First-principles data

- CaCu3Ru4O12 (space group Im-3), (310) surface: DFT (PBEsol) γ$_{surf}$ 1.4 J/m²
- tetragonal VSbO$_{4}$ (301) surface (space group I4$_{1}$md): DFT (r2SCAN) γ$_{surf}$ 1.0 J/m²
- monoclinic NbMo$_{2}$O$_{8}$ (110) surface (space group C2/m): r²SCAN+rVV10 γ$_{surf}$ 0.6 J/m²
- LiSr3Zr4(AsO4)8 (space group P1), (111) surface: DFT (r2SCAN) (remark: may be polar) γ$_{surf}$ 0.5 J/m²
- monoclinic ordered Hg$_{0.5}$Cd$_{0.5}$O (010) surface (space group C2/m): r²SCAN+rVV10 γ$_{surf}$ 1.0 J/m²
- tetragonal Nb$_{5}$Ga$_{3}$ (001) surface (space group I4/mcm): DFT (r2SCAN) γ$_{surf}$ 2.2 J/m²
- trigonal Ti$_{6}$ON$_{2}$ (2$\bar{1}$$\bar{1}$1) surface (space group P$\bar{3}$1m): DFT (r2SCAN) γ$_{surf}$ 1.9 J/m²
- triclinic Cs$_{8}$Hg$_{7}$RuH$_{8}$F$_{48}$ (11$\bar{2}$) surface (space group P1): DFT (r2SCAN) γ$_{surf}$ 0.1 J/m²